Simulation summary

We ran r²SCAN on Ba5Ag6 in Cmmm and found that its Fermi-level DOS projected onto Ba 5d orbitals (per eV per Ba atom) is 0.83 and its Fermi-level DOS projected onto Ag 4d orbitals (per eV per Ag atom) is 0.024.
When Hf2Co3Pt3 in Pmmm is calculated with r²SCAN, the μ_0M_s is 0.27 T and the DOS spin polarization at E_F is -84 %.
When ScCr2Al4 in I4/mmm is calculated with r²SCAN, the reflectivity (450 nm) is 51 %, the reflectivity (550 nm) is 50 %, the reflectivity (633 nm) is 52 % and the reflectivity (650 nm) is 52 %.
We ran r²SCAN on La2Y2Pt3 in I213 and found that its imaginary dielectric function ε_2 (interband only) at 3 eV is 5.9 and its imaginary dielectric function ε_2 (interband only) at 5 eV is 8.4.
We ran r²SCAN on HfZrNiSi2 in C2/m and found that its Fermi-level DOS projected onto Hf 5d orbitals (per eV per Hf atom) is 0.97, its Fermi-level DOS projected onto Zr 4d orbitals (per eV per Zr atom) is 0.93, its Fermi-level DOS projected onto Ni 3d orbitals (per eV per Ni atom) is 0.54 and its Fermi-level DOS projected onto Si 3p orbitals (per eV per Si atom) is 0.16.
We ran r²SCAN on Ca2Pd5Pt5 in Pmmm and found that its E_f is -0.52 eV/atom.
We ran r²SCAN on Y4PSe3 in I4/mmm and found that its colour parameter L* is 56, its CIELAB a* (+ red, − green) is 40, its CIELAB b* is 26 and its chroma (C*_ab) is 48.
We ran r²SCAN on CaSO4 in I41/amd and found that its in-plane (ab) electron effective mass is 0.55 mₑ and its m_e* along c is 0.64 mₑ.
When CaRhGa5 in P4/mmm is calculated with r²SCAN, the imaginary dielectric function ε_2 (interband only) at 0.5 eV is 36, the imaginary dielectric function ε_2 (interband only) at 0.75 eV is 33, the imaginary dielectric function ε_2 (interband only) at 1 eV is 36, the imaginary dielectric function ε_2 (interband only) at 1.25 eV is 36, the imaginary dielectric function ε_2 (interband only) at 1.5 eV is 37 and the imaginary dielectric function ε_2 (interband only) at 2 eV is 27.
We ran r²SCAN+rVV10 on TlYGeCl6 in P312 and found that its ΔE(VB1–VB2) is 1.16 eV.
We ran r²SCAN on SrRh6Sb4 in P-6m2 and found that its mean Bader basin volume V_Bader of Sr is 17.3 Å^3, its mean Bader basin volume V_Bader of Rh is 18.2 Å^3 and its mean Bader basin volume V_Bader of Sb is 19.1 Å^3.
We ran r²SCAN on Zr2VMo3 in R-3m and found that its calculated VBM–CBM gap is 0.00 eV.